formula & space group & method & theoretical band gap [eV] \\
\hline
cubic AgAl3 & Pm-3m, no. 221 & r2SCAN+rVV10 & 0.00 \\